PET-OMAD-S (machine-learned potential) predicts that BiInSb2Te6 (space group C2, monoclinic) (Imm2 order with 42% unlike pairs) (remark: doubtful) has an E − E(Imm2 order, 67% unlike pairs) of -3.175 meV atom⁻¹.